DFT results

1. LaHfTaO6 (lanthanum hafnium tantalum oxide) (space group P-31c), at 300 K: r2SCAN 50% thermal conductivity accumulation frequency at 100 nm grain size 61 cm-1, 90% thermal conductivity accumulation frequency at 100 nm grain size 222 cm-1
2. Zr2O(AsO4)2 (space group C2/m), at 600 K: r2SCAN 50% thermal conductivity accumulation frequency at 100 nm grain size 83 cm-1, 90% thermal conductivity accumulation frequency at 100 nm grain size 369 cm-1
3. Ca5Al2Si2N8 (space group Pbcn), at 600 K: r2SCAN 50% thermal conductivity accumulation frequency at 100 nm grain size 85 cm-1, 90% thermal conductivity accumulation frequency at 100 nm grain size 433 cm-1
4. MgCo2V2O8 (magnesium cobalt vanadium oxide) (space group C2/m), at 300 K: r²SCAN+U 50% thermal conductivity accumulation frequency at 100 nm grain size 97 cm-1, 90% thermal conductivity accumulation frequency at 100 nm grain size 285 cm-1
5. Rb2Ni(H2P2O7)2·2H2O (space group P-1), at 300 K: r²SCAN+U 50% thermal conductivity accumulation frequency at 100 nm grain size 39 cm-1, 90% thermal conductivity accumulation frequency at 100 nm grain size 256 cm-1
6. AgSe2O5 (space group C2/c), at 300 K: r²SCAN+rVV10 50% thermal conductivity accumulation frequency at 100 nm grain size 45 cm-1, 90% thermal conductivity accumulation frequency at 100 nm grain size 245 cm-1
7. Ba2CuTeO6 (space group I4/mmm), at 600 K: r2SCAN 50% thermal conductivity accumulation frequency at 100 nm grain size 85 cm-1, 90% thermal conductivity accumulation frequency at 100 nm grain size 367 cm-1
8. Sr2CaO3 (strontium calcium oxide) (space group Fddd), at 300 K: r2SCAN 50% thermal conductivity accumulation frequency at 100 nm grain size 77 cm-1, 90% thermal conductivity accumulation frequency at 100 nm grain size 176 cm-1
9. SrCuScSe3 (strontium copper scandium selenide) (space group Cmcm), at 300 K: r2SCAN 50% thermal conductivity accumulation frequency at 100 nm grain size 57 cm-1, 90% thermal conductivity accumulation frequency at 100 nm grain size 166 cm-1
10. Ca2MgMnSe4 (calcium magnesium manganese selenide) (space group P2/m), at 300 K: r2SCAN 50% thermal conductivity accumulation frequency at 100 nm grain size 82 cm-1, 90% thermal conductivity accumulation frequency at 100 nm grain size 158 cm-1
11. Zr2Pd2InBi intermetallic (space group I-42d), at 300 K: r2SCAN 50% thermal conductivity accumulation frequency at 100 nm grain size 58 cm-1, 90% thermal conductivity accumulation frequency at 100 nm grain size 146 cm-1
12. ErAsSe (space group Pnma), at 600 K: r2SCAN 50% thermal conductivity accumulation frequency at 100 nm grain size 83 cm-1, 90% thermal conductivity accumulation frequency at 100 nm grain size 149 cm-1
13. SrGe(BO3)2 (space group R-3), at 600 K: r2SCAN 50% thermal conductivity accumulation frequency at 100 nm grain size 92 cm-1, 90% thermal conductivity accumulation frequency at 100 nm grain size 289 cm-1
14. GaTe (space group R-3m), at 300 K: r²SCAN+rVV10 50% thermal conductivity accumulation frequency at 100 nm grain size 52 cm-1, 90% thermal conductivity accumulation frequency at 100 nm grain size 85 cm-1
15. SrSbAsO6 (space group P312), at 600 K: r2SCAN 50% thermal conductivity accumulation frequency at 100 nm grain size 86 cm-1, 90% thermal conductivity accumulation frequency at 100 nm grain size 298 cm-1
16. KNaSi2O5 (space group P21/c), at 300 K: r2SCAN 50% thermal conductivity accumulation frequency at 100 nm grain size 75 cm-1, 90% thermal conductivity accumulation frequency at 100 nm grain size 606 cm-1
17. Ba2IrO4 (barium iridium oxide) (space group I41/acd), at 300 K: r2SCAN 50% thermal conductivity accumulation frequency at 100 nm grain size 63 cm-1, 90% thermal conductivity accumulation frequency at 100 nm grain size 325 cm-1
18. Ba2SiS4 (space group P21/m), at 600 K: r²SCAN+rVV10 50% thermal conductivity accumulation frequency at 100 nm grain size 37 cm-1, 90% thermal conductivity accumulation frequency at 100 nm grain size 159 cm-1
19. ZnGaAlTe4 (zinc gallium aluminum telluride) (space group I-4), at 600 K: r²SCAN+rVV10 50% thermal conductivity accumulation frequency at 100 nm grain size 40 cm-1, 90% thermal conductivity accumulation frequency at 100 nm grain size 78 cm-1
20. germanium(IV) sulfide (space group P42/nmc), at 600 K: r²SCAN+rVV10 50% thermal conductivity accumulation frequency at 100 nm grain size 87 cm-1, 90% thermal conductivity accumulation frequency at 100 nm grain size 156 cm-1
21. Ba3Se2S (space group Immm), at 600 K: r²SCAN+rVV10 50% thermal conductivity accumulation frequency at 100 nm grain size 54 cm-1, 90% thermal conductivity accumulation frequency at 100 nm grain size 95 cm-1
22. MnTa2Se4 (manganese tantalum selenide) (space group C2/m), at 600 K: r2SCAN 50% thermal conductivity accumulation frequency at 100 nm grain size 55 cm-1, 90% thermal conductivity accumulation frequency at 100 nm grain size 153 cm-1
23. AgCuSc2O4 (silver copper scandium oxide) (space group P-6m2), at 300 K: r2SCAN 50% thermal conductivity accumulation frequency at 100 nm grain size 136 cm-1, 90% thermal conductivity accumulation frequency at 100 nm grain size 314 cm-1
24. CuGePS (space group R3m), at 300 K: r2SCAN 50% thermal conductivity accumulation frequency at 100 nm grain size 81 cm-1, 90% thermal conductivity accumulation frequency at 100 nm grain size 138 cm-1
25. ZnMnO2 (space group I-42d), at 300 K: r²SCAN+U 50% thermal conductivity accumulation frequency at 100 nm grain size 88 cm-1, 90% thermal conductivity accumulation frequency at 100 nm grain size 184 cm-1
26. Ba3HfF10 (barium hafnium fluoride) (space group Cmcm), at 300 K: r2SCAN 50% thermal conductivity accumulation frequency at 100 nm grain size 56 cm-1, 90% thermal conductivity accumulation frequency at 100 nm grain size 359 cm-1
27. Sr2Zn2O2TeSe (space group P3m1), at 300 K: r2SCAN 50% thermal conductivity accumulation frequency at 100 nm grain size 66 cm-1, 90% thermal conductivity accumulation frequency at 100 nm grain size 141 cm-1
28. BaPt(AsO4)2 (space group P-3), at 300 K: r2SCAN 50% thermal conductivity accumulation frequency at 100 nm grain size 57 cm-1, 90% thermal conductivity accumulation frequency at 100 nm grain size 249 cm-1
29. Ti3Sn7O20 (space group Cmmm), at 300 K: r2SCAN 50% thermal conductivity accumulation frequency at 100 nm grain size 108 cm-1, 90% thermal conductivity accumulation frequency at 100 nm grain size 250 cm-1
30. Mn5O9F (space group P1), at 600 K: r²SCAN+U+rVV10 50% thermal conductivity accumulation frequency at 100 nm grain size 124 cm-1, 90% thermal conductivity accumulation frequency at 100 nm grain size 262 cm-1
31. Zn2MnPd2O8 (zinc manganese palladium oxide) (space group C2/m), at 600 K: r2SCAN 50% thermal conductivity accumulation frequency at 100 nm grain size 74 cm-1, 90% thermal conductivity accumulation frequency at 100 nm grain size 234 cm-1
32. titanite-type CaSi2O5 (space group C2/c), at 600 K: r2SCAN 50% thermal conductivity accumulation frequency at 100 nm grain size 141 cm-1, 90% thermal conductivity accumulation frequency at 100 nm grain size 535 cm-1